Q: What does SevenNet-0 (machine-learned potential) give for cubic ordered Ta$_{0.5}$Nb$_{0.5}$Mo$_2$ [F-43m]?
A: The volume is 17 Å³/atom.

Q: What does GGA-PBEsol give for Ta2O5 [Cm] (+1.5% shear strain between [100] and [010])?
A: The hole mass (harmonic mean over directions) is 2.278 m_e, the energy relative to the unstrained cell is 0.684 meV/atom and the shear stress is 1.083 GPa.

Q: What does PET-OMat-S (machine-learned potential) give for cubic ReO3 [Pm-3m] (+1% biaxial strain in the (110) plane)?
A: The energy relative to the unstrained cell is 3.474 meV/atom and the mean in-plane stress, positive in tension is 4.025 GPa.

Q: What does HSE06@PBE give for rhombohedral ordered Ge$_{0.25}$Si$_{0.75}$O$_2$ [R3m]?
A: The theoretical band gap is 6.4 eV.

Task: estimate the GGA-PBE result for anatase TiO2 [I41/amd] (-2.25% uniaxial strain along [001], other dimensions held).
Answer: lowest optical phonon at the zone centre (negative if imaginary) 128.2 cm⁻¹, mean electronic relative permittivity 6.707, long-wavelength refractive index (mean over directions) 2.590 and birefringence (extraordinary less ordinary index) -0.113
In the lab, unstrained TiO2 (anatase, I41/amd) shows an electronic permittivity of 6.25 (at 600 nm), a refractive index of 2.6 (at 589 nm, single value) and a size of the birefringence of 0.073 (at 589 nm, uniaxial negative).

Task: estimate the MACE-MPA-0 (machine-learned potential) result for tetragonal LaTiAl$_2$O$_6$ (lanthanum titanium aluminum oxide) [P4/nbm] (remark: without LO-TO splitting).
Answer: highest zone-center phonon 940 cm-1

Q: What does BLYP give for trigonal NiCuAl$_3$ intermetallic [P3m1]?
A: The volume is 15 Å³/atom.

Task: estimate the GGA-PBEsol result for monoclinic BaSO$_3$ [P2$_1$/m] (on the lattice of PbSO3).
Answer: theoretical smallest direct gap 4.217 eV

Task: estimate the SevenNet-0 (machine-learned potential) result for trigonal Mg$_6$O$_4$SeS [P-3m1].
Answer: formation energy -2.0 eV/atom

Task: estimate the MACE-MPA-0 (machine-learned potential) result for tetragonal Y$_2$CoO$_4$ (yttrium cobalt oxide) [I4/mmm].
Answer: volume 12 Å³/atom

Task: estimate the MACE-MPA-0 (machine-learned potential) result for tetragonal GeSnSTe [P4/mmm] (at 2 GPa).
Answer: volume 25 Å³/atom

Q: What does LAK give for SiGe [R-3m]?
A: The volume is 22 Å³/atom.

Q: What does rSCAN give for wurtzite AlN [P63mc] (+2.4% biaxial strain in the (11-20) plane)?
A: The lowest optical phonon at the zone centre (negative if imaginary) is 243.4 cm⁻¹.

Task: estimate the GGA-PBE result for cubic GeC$_7$ [P-43m].
Answer: shear modulus (Hill average) 305.0 GPa, Young's modulus (Hill average) 693.7 GPa, elastic constant C11 672.0 GPa, elastic constant C12 141.9 GPa and elastic constant C44 335.0 GPa

Task: estimate the SevenNet-0 (machine-learned potential) result for orthorhombic Pb$_3$CdSn$_2$Se$_6$ (lead cadmium tin selenide) [Cmmm] (remark: without LO-TO splitting).
Answer: highest zone-center phonon 136 cm-1

Task: estimate the PBE+D3(BJ) result for InTaAs2Cl2 [Pm] (-1.6% biaxial strain in the (001) plane).
Answer: lattice constant a 5.899 Å, lattice constant b 3.559 Å, lattice constant c 7.147 Å, density 5.725 g/cm³, mean distance to the nearest neighbour 2.549 Å and shortest distance from As to its first shell of neighbours 2.463 Å